* NaH2I (P21/m), sheet, 2 layers: HSE06+D3 (remark: doubtful: the cell may not be fully relaxed) distance between the outermost atomic planes 17.62 Å, mean interlayer d-spacing 9.508 Å
* SnPt3S2Se6, neutral Se vacancy (site 2 of 6) in a sheet, 36-atom cell: HSE06 hybrid DFT distance between the outermost atomic planes 3.109 Å, average outward movement of the atoms coordinating the defect site -0.015 Å, largest atomic shift in the host crystal 0.119 Å
* Hf2TaSSe5, Va_Se^{0} (site 1 of 5) in a sheet, 27-atom supercell: r2SCAN meta-GGA distance between the outermost atomic planes 3.596 Å, average outward movement of the atoms coordinating the defect site 0.338 Å, largest atomic shift in the host crystal 0.414 Å
* HfZrNbS6, Nb_Zr^{0} in a sheet, 36-atom supercell: r2SCAN meta-GGA distance between the outermost atomic planes 3.032 Å, average outward movement of the atoms coordinating the defect site -0.025 Å, largest atomic shift in the host crystal 0.219 Å
* AsSe2, Va_As^{0} in a sheet, 30-atom supercell: r2SCAN meta-GGA distance between the outermost atomic planes 3.284 Å, largest atomic shift in the host crystal 0.448 Å
* H2Cd2O3 (P-3m1, no. 164), sheet, 2-layer slab: HSE06+D3 distance between the outermost atomic planes 14.60 Å, mean interlayer d-spacing 7.724 Å
* Pt3Au2, (0001) film, t_film ≈ 12 Å, surface ∥ parent {111}_cubic: DFT (PBEsol) (remark: doubtful) distance between the outermost atomic planes 9.372 Å
* Pt3TeS4Se, Va_S^{0} (site 2 of 2) in a sheet, 36-atom supercell: HSE06 hybrid DFT distance between the outermost atomic planes 2.729 Å, average outward movement of the atoms coordinating the defect site -0.037 Å, largest atomic shift in the host crystal 0.094 Å
* Hf3TiSe8, Va_Se^{0} (site 2 of 4) in a sheet, 36-atom supercell: r2SCAN meta-GGA distance between the outermost atomic planes 3.289 Å, average outward movement of the atoms coordinating the defect site 0.412 Å, largest atomic shift in the host crystal 0.432 Å
* Sc2S2BrI, neutral I vacancy in a sheet, 36-atom cell: r2SCAN meta-GGA distance between the outermost atomic planes 6.054 Å, average outward movement of the atoms coordinating the defect site 0.308 Å, largest atomic shift in the host crystal 0.309 Å
* CoAlCl6, Zn_Co in a sheet, 1/4 substitution: r2SCAN meta-GGA distance between the outermost atomic planes 2.762 Å, average nearest-neighbor distance at the 6-coordinate dopant site 2.446 Å
* GaAlSe2, Bi_Se (next to 3 Ga) in a sheet, doped with 5.56% bismuth: r2SCAN meta-GGA distance between the outermost atomic planes 5.359 Å, average nearest-neighbor distance at the 3-coordinate dopant site 2.757 Å, areal strain based on area per atom 0.326 %
* CaO4Cl2, Va_Cl^{0} in a sheet, 28-atom supercell: r2SCAN meta-GGA distance between the outermost atomic planes 4.431 Å, average outward movement of the atoms coordinating the defect site -0.378 Å, largest atomic shift in the host crystal 0.676 Å
* YHBrI (R3m, no. 160), sheet, 3-layer slab: HSE06+D3 distance between the outermost atomic planes 19.20 Å, mean interlayer d-spacing 7.600 Å
* NiSe2, Va_Se^{0} in a sheet, 36-atom supercell: HSE06 hybrid DFT distance between the outermost atomic planes 2.567 Å, average outward movement of the atoms coordinating the defect site 0.055 Å, largest atomic shift in the host crystal 0.082 Å
* Ga2SeS, S_Ga^{0} (next to 1 Ga, 2 S and 1 Se) in a sheet, 32-atom supercell: r2SCAN meta-GGA distance between the outermost atomic planes 5.106 Å, average outward movement of the atoms coordinating the defect site 0.173 Å, largest atomic shift in the host crystal 0.574 Å
* AmOBr, Y substituting for Am in a sheet, 25% Y: DFT (PBEsol) distance between the outermost atomic planes 5.616 Å, average nearest-neighbor distance at the 4-coordinate dopant site 2.217 Å, areal strain based on area per atom -0.402 %
* Zr2TiTe6, Zr_Te^{0} (next to 2 Ti and 1 Zr) in a sheet, 27-atom supercell: r2SCAN meta-GGA distance between the outermost atomic planes 3.667 Å, average outward movement of the atoms coordinating the defect site 0.263 Å, largest atomic shift in the host crystal 0.423 Å
* ZrVTe4, Va_Te^{0} (next to 1 V and 2 Zr) in a sheet, 36-atom supercell: r2SCAN meta-GGA distance between the outermost atomic planes 3.834 Å, average outward movement of the atoms coordinating the defect site 0.419 Å, largest atomic shift in the host crystal 0.555 Å
* As2Se3, Si_As (6-fold site) in a sheet, doped with 12.5% silicon: r2SCAN meta-GGA distance between the outermost atomic planes 5.991 Å, average nearest-neighbor distance at the 6-coordinate dopant site 2.500 Å, areal strain based on area per atom 0.354 %
* SnPtS2Se2, Va_Se^{0} (next to 1 Pt and 2 Sn) in a sheet, 36-atom supercell: HSE06 hybrid DFT distance between the outermost atomic planes 3.321 Å, average outward movement of the atoms coordinating the defect site 0.102 Å, largest atomic shift in the host crystal 0.702 Å
* Bi4Sb2SeTe8, Se_Sb^{0} in a sheet, 30-atom supercell: r2SCAN meta-GGA distance between the outermost atomic planes 7.607 Å, average outward movement of the atoms coordinating the defect site 0.140 Å, largest atomic shift in the host crystal 0.522 Å
* ZrSHCl (R3m, no. 160), sheet, 1L: HSE06+D3 distance between the outermost atomic planes 3.375 Å, lattice parameter a 3.488 Å
* FePd2O6, Va_Fe^{0} in a sheet, 36-atom supercell: r2SCAN meta-GGA distance between the outermost atomic planes 2.042 Å, average outward movement of the atoms coordinating the defect site 0.223 Å, largest atomic shift in the host crystal 0.231 Å
* Hf2ZrS2Se4, Va_Hf^{0} in a sheet, 27-atom supercell: r2SCAN meta-GGA distance between the outermost atomic planes 3.575 Å
* Ge6SnSe8, Sn_Se^{0} (next to 2 Ge and 1 Sn) in a sheet, 30-atom supercell: DFT (PBEsol) distance between the outermost atomic planes 3.550 Å, average outward movement of the atoms coordinating the defect site 0.192 Å, largest atomic shift in the host crystal 0.731 Å
* MgVI4, I_V^{0} in a sheet, 36-atom supercell: HSE06 hybrid DFT distance between the outermost atomic planes 4.437 Å, average outward movement of the atoms coordinating the defect site 0.395 Å, largest atomic shift in the host crystal 0.815 Å
* NiC4N2H8O4 (C2/m, no. 12), sheet, 2-layer slab: r²SCAN+rVV10 distance between the outermost atomic planes 6.622 Å, mean interlayer d-spacing 4.140 Å
* Zr2TaS6, Va_Zr^{0} in a sheet, 27-atom supercell: r2SCAN meta-GGA distance between the outermost atomic planes 3.010 Å, average outward movement of the atoms coordinating the defect site 0.030 Å, largest atomic shift in the host crystal 0.237 Å
* Sb2SSeTe, Va_Se^{0} in a sheet, 20-atom supercell: DFT (PBEsol) distance between the outermost atomic planes 6.921 Å, average outward movement of the atoms coordinating the defect site -0.121 Å, largest atomic shift in the host crystal 0.328 Å
* In2Ga4Te5Se, Ga_In^{0} (next to 1 Ga, 2 Se and 1 Te) in a sheet, 36-atom supercell: HSE06 hybrid DFT distance between the outermost atomic planes 5.410 Å, average outward movement of the atoms coordinating the defect site -0.166 Å, largest atomic shift in the host crystal 0.200 Å
* AcPtI, Br substituting for I in a sheet, 25% Br: HSE06 hybrid DFT (remark: doubtful: differences from other cells or methods may come from unequal k-meshes, smearings or other settings) distance between the outermost atomic planes 8.401 Å, areal strain based on area per atom -0.842 %